Crystal & Symmetry & Method & Remark & Result \\
\hline
RbTbZnTe3 & Cmcm, orthorhombic & HSE06 & 4f levels left out & calculated minimum vertical gap between the valence and conduction bands 2.08 eV; calculated fundamental gap including spin–orbit effects 1.81 eV; calculated spin-orbit-corrected direct band-gap energy 1.85 eV \\
YFePoO6 & P-31c, trigonal & HSE06 & - & calculated minimum vertical gap between the valence and conduction bands 2.94 eV; calculated fundamental gap including spin–orbit effects 2.83 eV \\